DFT results

formula  symmetry  system  method  remark  isotropic hyperfine coupling constant of ⁶⁷Zn [MHz]  ⁶⁷Zn anisotropic hyperfine constant b (A∥ = a + 2b) [MHz]
ZnO  -  C_O, charge +1, spin 3/2, about C3v symmetry, nucleus: Zn with 4 O at 1.97 Å, 3.24 Å from the atom with the most spin  PBEsol on HSE06 geometries  this charge is never the stable one; the isotropic part lacks core polarization  -1.76  0.10
InGaZnO4  P2/m  V_Zn, Ga and Zn ordered in rows, charge -1, spin 1/2, about Cs symmetry, nucleus: Zn with 4 O at 1.96 to 2.02 Å, 4.39 Å from the atom with the most spin  r²SCAN on HSE06 geometries  this charge is never the stable one; the isotropic part lacks core polarization  -4.43  0.74
cubic In2O3  -  Zn_In, charge +1, spin 1, on the In site with 6 O at a mean 2.19 Å, about C2 symmetry, nucleus: Zn with 4 O at 1.97 to 2.11 Å, part of the defect, 2.6 Å from the atom with the most spin  DD-PBE0 on HSE06 geometries  a lower, rearranged state exists; the isotropic part lacks core polarization  -20.6  -0.69
Si  -  H_i-Zn_Si associate, charge 0, spin 1/2, about C1 symmetry, nucleus: Zn with 1 H at 1.75 Å and 3 Si at 2.33 to 2.39 Å, part of the defect, 2.39 Å from the atom with the most spin  HSE06  probably depends on the cell's size; the isotropic part lacks core polarization  -25.5  11.1